MgCd6HgTe8 (space group Pm) was studied in HSE12s, where its calculated largest energy gap near the Fermi level equals 1.407 eV and its calculated E_gap (HOMO-LUMO) equals 1.407 eV.
A Bi_S center in Na2HSI (space group P-1, #2) (1 in 6) was studied in r2SCAN (remark: doubtful: the result may have an error that comes from the set-up or the analysis), where its largest single-site spin moment (m_max) equals 0.056 μB.